DFT results

SrIr (Cmcm) | r2SCAN meta-GGA | avg. Bader vol. (Sr) 21.2 Å³ | avg. Bader vol. (Ir) 34.7 Å³
C<sub>14</sub>H<sub>22</sub>CoN<sub>4</sub>O<sub>10</sub> (P-1) | r²SCAN+rVV10 | bulk-to-shear modulus ratio 2.35 | longitudinal speed of sound 4.06 km s⁻¹ | v<sub>t</sub> 2.11 km s⁻¹ | v<sub>m</sub> 2.37 km s⁻¹ | θ<sub>D</sub> 342 K | minimum lattice contribution to the thermal conductivity 1.1 W m⁻¹ K⁻¹
CsRbSn<sub>2</sub>Sb<sub>2</sub> (P3m1) | r²SCAN+rVV10 shifted to the HSE06 gap | n<sub>o</sub>(589 nm) 4.32 | refractive index n<sub>c</sub> at 589 nm 3.13
CaSb2 (P21/m) | r²SCAN+rVV10 | plasma energy ħω_p 2.39 eV | Fermi velocity v<sub>F</sub> (rms) 5.56 ×10⁵ m/s | ρ<sub>0</sub> × λ 52.8 ×10⁻¹⁶ Ω m² | ω<sub>p</sub>,min 1.36 eV | maximum plasma frequency 2.78 eV | ρλ product along the best axis 40.4 ×10⁻¹⁶ Ω m²
K<sub>2</sub>CaZn<sub>2</sub>O<sub>4</sub> (C2/m) | HSE06 hybrid DFT | calculated E<sub>g</sub> 3.51 eV
CaScNi<sub>2</sub>As<sub>2</sub> (P6<sub>3</sub>/mmc) | r2SCAN meta-GGA | real dielectric function ε<sub>1</sub>(633 nm) 8.8 | imaginary dielectric function ε<sub>2</sub>(633 nm) 13
Hf2Au6Ga (C2/m) | r2SCAN meta-GGA | 4p orbital population per Ga atom (occupied states) 2.5 | Ga 4p-band center vs. E<sub>F</sub> (occupied states) -4.28 eV
PbHgBr2 (R-3m) | HSE06 hybrid DFT | calculated E<sub>g</sub> 2.20 eV
La<sub>2</sub>CoPt<sub>3</sub>Si<sub>4</sub> (P-4m2) | r2SCAN meta-GGA | formation energy per atom -1.07 eV atom⁻¹
ScPtZnAl (F-43m) | r2SCAN meta-GGA | real dielectric function ε<sub>1</sub>(633 nm) -6.4 | imaginary dielectric function ε<sub>2</sub>(633 nm) 15
TiTaC<sub>2</sub> (P4/mmm) | r2SCAN meta-GGA | 11 component of the elastic stiffness tensor in Voigt notation 602 GPa | 12 component of the elastic stiffness tensor in Voigt notation 181 GPa | 13 component of the elastic stiffness tensor in Voigt notation 128 GPa | 33 component of the elastic stiffness tensor in Voigt notation 668 GPa | 44 component of the elastic stiffness tensor in Voigt notation 207 GPa | 66 component of the elastic stiffness tensor in Voigt notation 260 GPa
Na<sub>4</sub>AcO<sub>4</sub> (C2/m) | r2SCAN meta-GGA | nearest-neighbour bond length d(Na–O) 2.27 angstrom | nearest-neighbour bond length d(Ac–O) 2.38 angstrom
Sc2Mg2Cu2AuZn (P-4m2) | r2SCAN meta-GGA | plasma energy ħω_p 5.14 eV | Fermi velocity v<sub>F</sub> (rms) 5.60 ×10⁵ m/s | ρ<sub>0</sub> × λ 11.2 ×10⁻¹⁶ Ω m² | ω<sub>p</sub>,min 5.06 eV | maximum plasma frequency 5.18 eV | ρλ product along the best axis 10.9 ×10⁻¹⁶ Ω m²
Sc<sub>4</sub>Ru<sub>2</sub>PdSn (R-3m) | r2SCAN meta-GGA | L* 71 | a* -2 | CIELAB yellow-blue coordinate b* 0.00 | CIELAB chroma 2
YBiO2Br2 (P4mm) | HSE06 hybrid DFT | calculated smallest valence-to-conduction band separation at the same k-point 3.79 eV | calculated band gap with SOC 3.00 eV | calculated spin-orbit-corrected direct band-gap energy 3.31 eV
MgCdTeSe (I2<sub>1</sub>2<sub>1</sub>2<sub>1</sub>) | r²SCAN+rVV10 | electron effective mass m<sub>n</sub>* (density of states) 0.18 m_e | N<sub>C</sub> (300 K) 1.9e+18 cm^-3 | energy separation to the next conduction band 1.50 eV | hole eff. mass 0.73 m_e | density of states effective mass of holes 1.8 m_e | N<sub>v</sub> at 300 K 6.2e+19 cm^-3
MoGa2 (Cmcm) | r2SCAN meta-GGA | average net Bader charge per Mo atom 0.19 e | average net Bader charge per Ga atom -0.10 e
Ti<sub>3</sub>Ir<sub>2</sub>Zn<sub>3</sub> (P-62m) | r2SCAN meta-GGA | L* 80 | a* 1 | CIELAB yellow-blue coordinate b* 4 | CIELAB chroma 4
CaYZnIn (F-43m) | r2SCAN meta-GGA | formation energy per atom -0.46 eV atom⁻¹
Mn<sub>3</sub>Ga<sub>2</sub>Cl<sub>8</sub> (C2/m) | r²SCAN+U+rVV10 | total magnetic moment per atom 0.00 Bohr magnetons per atom
SrPt<sub>5</sub>Si<sub>3</sub> (Cmcm) | r2SCAN meta-GGA | worst-axis ρ<sub>0λ</sub> 31.5 ×10⁻¹⁶ Ω m²
CaIrF<sub>6</sub> (C2/m) | r2SCAN meta-GGA | effective mass of holes at 8° to the bc-plane normal 12 m_e | b-axis hole mass m<sub>h</sub>,b 26 m_e | hole band mass in a direction inclined at 8° to [001] 30 m_e
Zr11Os4 (Fm-3m), 189Os Mössbauer spectrum | r2SCAN meta-GGA | average isomer shift relative to a ¹⁸⁹Ir source -1.76 mm/s
K<sub>2</sub>CaZn<sub>2</sub>Se<sub>4</sub> (C2/m) | HSE06 hybrid DFT | calculated smallest valence-to-conduction band separation at the same k-point 2.88 eV | calculated band gap with SOC 2.75 eV